DFT results

ordered PdGa$_{0.25}$Al$_{0.75}$ (space group R3, rhombohedral), neutral gallium monovacancy, supercell of 32 atoms by r²SCAN+rVV10+SOC -> N(E) within ~0.4 eV of E$_{F}$ 0.340 states/eV per atom
TiS (space group P-6m2) by r²SCAN+SOC -> N(E) within ~0.4 eV of E$_{F}$ 0.271 states/eV per atom
InGa$_{5}$Sb$_{6}$ (space group P3m1, trigonal), neutral antimony monovacancy (site 1 of 6), relative to the pure elements, supercell of 36 atoms by r²SCAN+D4 (remark: doubtful) -> defect formation enthalpy ΔH$_{f}$ 3.2 eV
NbMo$_{3}$ (space group Fm$\bar{3}$m, cubic) by DFT-PBEsol -> elastic stiffness coefficient c$_{44}$ 89.28 GPa, Poisson's ratio from the Hill-averaged bulk and shear moduli 0.310, aggregate compressional wave velocity V$_{P}$ 6.354 km s⁻¹, aggregate shear-wave velocity V$_{S}$ 3.334 km s⁻¹, Debye temperature Θ$_{D}$ from the average sound velocity 442.5 K
Ca$_{2}$Cu$_{3}$ZnGe$_{4}$ (space group P$\bar{4}$m2, tetragonal), neutral copper-on-germanium antisite defect (site 2 of 3), relative to the pure elements, supercell of 30 atoms by r²SCAN+SOC (remark: doubtful: it includes the strain energy of another functional's geometry) -> defect formation enthalpy ΔH$_{f}$ 0.3 eV
NaBi$_{3}$O$_{4}$Br$_{2}$(110) slab (space group Amm2, orthorhombic), t$_{film}$ = 3.9 Å by DFT-HSE06 -> VBM depth below vacuum 6.4 eV
Zr$_{5}$Al$_{3}$ (space group I4/mcm, tetragonal) by DFT-PBEsol -> computed E$_{gap}$ 0.0 eV
Hf$_{2}$SnS$_{5}$Se (space group Cm, monoclinic) by DFT (LDA) (remark: doubtful: it includes the strain energy of another functional's geometry) -> formation energy from the elements -1.2 eV/atom
Au$_{3}$Ag$_{7}$Ga (space group P3, trigonal), nickel dopant on a silver site (next to 7 Ag, 2 Au and 2 Ga), 1/21 substitution by DFT-r2SCAN -> N(E) within ~0.4 eV of E$_{F}$ 0.287 states/eV per atom
NbMn8Ru3 (space group P3m1), neutral Ru vacancy (next to 12 Mn, 3 Nb and 1 Ru), 36-atom cell by DFT-HSE06 -> N(E) within ~0.4 eV of E$_{F}$ 0.699 states/eV per atom
Ti2Ta2NbRu5 (space group P4/mmm), Pd substituting for Ru (13-fold site), 1 in 20 by DFT-r2SCAN -> cell parameter a 3.065 Å, lattice constant c 16.32 Å, change in cell volume per atom 0.153 %
In$_{3}$BiTe$_{2}$ (space group I4/mmm, tetragonal) by DFT-r2SCAN -> cell parameter a 4.426 Å, lattice constant c 18.63 Å
ordered Sn$_{2}$HgS$_{1.5}$Te$_{1.5}$ (space group Pm, monoclinic) by PBE0-1/3 -> lowest photon energy hν with α ≥ 10 μm⁻¹ 2.337 eV, reflectance R at λ = 589 nm 41.87 %, n(589 nm) 4.666, optical constant k at λ = 589 nm 0.063, n(193 nm) 1.317, optical constant k at λ = 193 nm 2.077
TiHf$_{2}$NbO$_{8}$ (space group Cmmm, orthorhombic), neutral oxygen monovacancy (next to 2 Hf and 1 Nb), supercell of 24 atoms by DFT-HSE06 (remark: doubtful: the cell's symmetry or starting geometry may have kept it from a lower structure) -> computed largest eigenvalue gap in the neighborhood of the Fermi level 2.275 eV, computed occupied-unoccupied gap 0.287 eV, largest on-site spin moment 0.533 μB
AsS$_{2}$ (space group P2$_{1}$, monoclinic), cobalt dopant on a sulfur site (site 3 of 8), 1/16 substitution by DFT (LDA) -> net spin magnetisation per cell 1 μB, largest on-site spin moment 0.863 μB
Ta$_{5}$Si$_{3}$ (space group Fmmm, orthorhombic), tin dopant on a silicon site (site 1 of 3), 1/12 substitution by r²SCAN+rVV10 -> N(E) within ~0.4 eV of E$_{F}$ 0.340 states/eV per atom
VNi$_{2}$Zn(110) slab (space group P4/mmm, tetragonal), t$_{film}$ = 5.4 Å by DFT-r2SCAN -> average distance from each atom to its closest neighbor 2.472 Å, z$_{max}$ − z$_{min}$ of the slab's atomic positions 3.948 Å, minimum atomic pair distance r$_{min}$ 2.457 Å
rock salt ScSe (space group Fm$\bar{3}$m, cubic), molybdenum dopant on a scandium site, 1/16 substitution by r²SCAN+SOC -> N(E) within ~0.4 eV of E$_{F}$ 0.600 states/eV per atom
MgCu$_{2}$SiSe$_{4}$(100) slab (space group I$\bar{4}$2m, tetragonal), t$_{film}$ = 14.2 Å by GAM -> VBM depth below vacuum 5.6 eV
Ba$_{2}$ScO$_{4}$(001) slab (space group I4/mmm, tetragonal), t$_{film}$ = 6.6 Å by DFT-r2SCAN -> computed E$_{gap}$ 0.0 eV
GaO(010) slab (space group Immm, orthorhombic), t$_{film}$ = 9.9 Å by HISS -> computed E$_{gap}$ 3.8 eV
L12 FePd$_{3}$ (space group Pm$\bar{3}$m, cubic), aluminum dopant on an iron site, 12.5% Al substitution by PBEsol+DMFT -> largest long-lived d-shell local moment in the paramagnetic state 2.994 μB, largest instantaneous d-electron local moment 3.108 μB
cubic ZrAl$_{3}$(111) slab, t$_{film}$ = 11.8 Å by PET-OMat-S (machine-learned potential) -> E$_{surf}$ 1.1 J m⁻²
TaWS$_{2}$Se$_{2}$ (space group Cm, monoclinic) by TM (remark: doubtful: it includes the strain energy of another functional's geometry) -> formation energy from the elements -0.9 eV/atom